DFT results

crystal; space group; functional; result
triclinic Sc3CoPt; P-1; DFT (r2SCAN); magnetic moment per atom 0.00 Bohr magnetons per atom
C2H7N7O3; Fdd2; r²SCAN+rVV10; "energy above the convex hull 459 meV per atom; crystal binding energy relative to isolated atoms 4.01 eV atom⁻¹; theoretical density 1.58 g/cm^3"